r2SCAN+D3(BJ)-ATM run on Sc4SeS5, free-standing 2D crystal (remark: doubtful) finished: electron affinity χ = 5.23 eV